{"compound": "monoclinic Ge₃PRh₄", "space_group": "No. 6", "method": "r²SCAN", "remark": "metallic, and in good metals electrons carry most of the heat", "bulk over shear modulus": 2.20, "longitudinal sound speed [km/s]": 5.59, "transverse sound speed [km/s]": 2.98, "mean sound speed [km/s]": 3.32, "Debye temperature [K]": 403, "minimum lattice thermal conductivity [W/(m K)]": 1.1}
{"compound": "LaYS3", "space_group": "P21/m", "method": "r²SCAN", "bulk over shear modulus": 2.08, "longitudinal sound speed [km/s]": 5.31, "transverse sound speed [km/s]": 2.87, "mean sound speed [km/s]": 3.21, "Debye temperature [K]": 331, "minimum lattice thermal conductivity [W/(m K)]": 0.74}
{"compound": "pyrochlore O₇Sm₂Ti₂", "method": "r²SCAN", "bulk over shear modulus": 1.88, "longitudinal sound speed [km/s]": 7.40, "transverse sound speed [km/s]": 4.12, "mean sound speed [km/s]": 4.59, "Debye temperature [K]": 594, "minimum lattice thermal conductivity [W/(m K)]": 1.6}
{"compound": "Ca6Mg5Al2Si11O36", "space_group": "P1", "method": "r²SCAN", "bulk over shear modulus": 1.59, "longitudinal sound speed [km/s]": 8.22, "transverse sound speed [km/s]": 4.81, "mean sound speed [km/s]": 5.33, "Debye temperature [K]": 716, "minimum lattice thermal conductivity [W/(m K)]": 2.0}
{"compound": "Y4Pd3Ga16", "space_group": "P4/mmm", "method": "r²SCAN", "remark": "metallic, and in good metals electrons carry most of the heat", "bulk over shear modulus": 1.96, "longitudinal sound speed [km/s]": 4.63, "transverse sound speed [km/s]": 2.55, "mean sound speed [km/s]": 2.85, "Debye temperature [K]": 322, "minimum lattice thermal conductivity [W/(m K)]": 0.78}
{"compound": "Zn3Cr4(PO4)6", "space_group": "P-1", "method": "r²SCAN+U", "bulk over shear modulus": 2.05, "longitudinal sound speed [km/s]": 7.68, "transverse sound speed [km/s]": 4.18, "mean sound speed [km/s]": 4.66, "Debye temperature [K]": 628, "minimum lattice thermal conductivity [W/(m K)]": 1.8}
{"compound": "Lu3Ru", "space_group": "Pnma", "method": "r²SCAN", "remark": "metallic, and in good metals electrons carry most of the heat", "bulk over shear modulus": 2.09, "longitudinal sound speed [km/s]": 3.35, "transverse sound speed [km/s]": 1.81, "mean sound speed [km/s]": 2.02, "Debye temperature [K]": 208, "minimum lattice thermal conductivity [W/(m K)]": 0.46}
{"compound": "Ba8Pd3Au", "space_group": "R-3m", "method": "r²SCAN+rVV10", "remark": "metallic, and in good metals electrons carry most of the heat", "bulk over shear modulus": 2.13, "longitudinal sound speed [km/s]": 2.11, "transverse sound speed [km/s]": 1.14, "mean sound speed [km/s]": 1.27, "Debye temperature [K]": 106, "minimum lattice thermal conductivity [W/(m K)]": 0.19}